Calculated properties

r2SCAN meta-GGA predicts that monoclinic BaIn2O4 (space group P2_1/c) has a highest longitudinal-optic (LO) polar mode frequency of 714 cm⁻¹. r2SCAN meta-GGA gives Sr4Mg3F14 (space group P-62m) a highest longitudinal-optic (LO) polar mode frequency of 580 cm⁻¹. r²SCAN+U and HSE06 gives trigonal CaMnTeO6 (space group P-31c) a highest longitudinal-optic (LO) polar mode frequency of 739 cm⁻¹. r2SCAN meta-GGA gives rhombohedral MgSnO3 (space group R3c) a highest longitudinal-optic (LO) polar mode frequency of 728 cm⁻¹. r²SCAN+U and HSE06 gives BaMnB2O5 (space group P21/c) a highest longitudinal-optic (LO) polar mode frequency of 1470 cm⁻¹. PBEsol+U gives triclinic Ba2BiIrO6 (space group P-1) a highest longitudinal-optic (LO) polar mode frequency of 587 cm⁻¹. r²SCAN and r²SCAN+rVV10 predicts that β-K2Hg3Ge2S8 has a highest longitudinal-optic (LO) polar mode frequency of 428 cm⁻¹. r2SCAN meta-GGA predicts that monoclinic AgPdO2 (space group P2/m) has a highest longitudinal-optic (LO) polar mode frequency of 630 cm⁻¹. r2SCAN meta-GGA predicts that Er3CuSnS7 (space group P63) has a highest longitudinal-optic (LO) polar mode frequency of 401 cm⁻¹. r²SCAN+U and HSE06 gives Sc2VMoO6 (space group R3) a highest longitudinal-optic (LO) polar mode frequency of 705 cm⁻¹. r²SCAN+U and HSE06 gives monoclinic Sr2YMoO6 (space group C2/m) a highest longitudinal-optic (LO) polar mode frequency of 759 cm⁻¹. r2SCAN meta-GGA predicts that Ag4SeS (space group P4mm) has a highest longitudinal-optic (LO) polar mode frequency of 286 cm⁻¹. r2SCAN meta-GGA gives Li6AsS5I (space group Cc) a highest longitudinal-optic (LO) polar mode frequency of 490 cm⁻¹. r2SCAN meta-GGA gives CuAuSe4 (space group P21/m) a highest longitudinal-optic (LO) polar mode frequency of 244 cm⁻¹. r²SCAN+U and HSE06 predicts that CaLaMo2O8 (space group I-4) has a highest longitudinal-optic (LO) polar mode frequency of 884 cm⁻¹. In experiments on MgTe (phase not stated), the zone-centre LO phonon is 292 cm⁻¹ (300 K, Raman spectroscopy). r²SCAN and r²SCAN+rVV10 predicts that B8 MgTe has a highest longitudinal-optic (LO) polar mode frequency of 269 cm⁻¹. r²SCAN+U and HSE06 gives orthorhombic CrSbO4 (space group Cmmm) a highest longitudinal-optic (LO) polar mode frequency of 816 cm⁻¹. r2SCAN meta-GGA gives monoclinic Ca2ZnPN (space group P2_1/m) a highest longitudinal-optic (LO) polar mode frequency of 676 cm⁻¹. r²SCAN and r²SCAN+rVV10 predicts that orthorhombic ordered Mg0.5Zn0.5Te (space group Pmn2_1) has a highest longitudinal-optic (LO) polar mode frequency of 294 cm⁻¹. r2SCAN meta-GGA predicts that orthorhombic TiP2S6 (space group Fdd2) has a highest longitudinal-optic (LO) polar mode frequency of 618 cm⁻¹. r²SCAN and r²SCAN+rVV10 predicts that BaSrS2 (space group R-3m) has a highest longitudinal-optic (LO) polar mode frequency of 275 cm⁻¹. r2SCAN meta-GGA gives monoclinic ordered PbZr0.8Ti0.2O3 (space group Cm) a highest longitudinal-optic (LO) polar mode frequency of 741 cm⁻¹. r2SCAN meta-GGA gives monoclinic LuBiO3 (space group C2/c) a highest longitudinal-optic (LO) polar mode frequency of 605 cm⁻¹. r2SCAN meta-GGA gives Ba5Si2N6 (space group P212121) a highest longitudinal-optic (LO) polar mode frequency of 820 cm⁻¹. r2SCAN meta-GGA gives Cu3VSe2S2 (space group Cmm2) a highest longitudinal-optic (LO) polar mode frequency of 448 cm⁻¹. r²SCAN+rVV10 and PBEsol+U gives rhombohedral Ba3MnUS6 (space group R-3c) a highest longitudinal-optic (LO) polar mode frequency of 302 cm⁻¹. r2SCAN meta-GGA predicts that monoclinic BaS4O13 (space group C2/c) has a highest longitudinal-optic (LO) polar mode frequency of 1440 cm⁻¹. In experiments on BaO (Fm-3m), the zone-centre LO phonon is 440 cm⁻¹. r²SCAN and r²SCAN+rVV10 predicts that hexagonal BaO (space group P6_3/mmc) has a highest longitudinal-optic (LO) polar mode frequency of 431 cm⁻¹. r2SCAN meta-GGA predicts that tetragonal MgAs2 (space group I4_122) has a highest longitudinal-optic (LO) polar mode frequency of 317 cm⁻¹. r²SCAN+U and HSE06 predicts that Sr6InCr(BO3)6 (space group R-3) has a highest longitudinal-optic (LO) polar mode frequency of 1352 cm⁻¹. r2SCAN meta-GGA predicts that monoclinic Na3GaS3 (space group P2_1/c) has a highest longitudinal-optic (LO) polar mode frequency of 410 cm⁻¹. r2SCAN meta-GGA gives Cu2GaAlSe4 (space group I-4) a highest longitudinal-optic (LO) polar mode frequency of 366 cm⁻¹.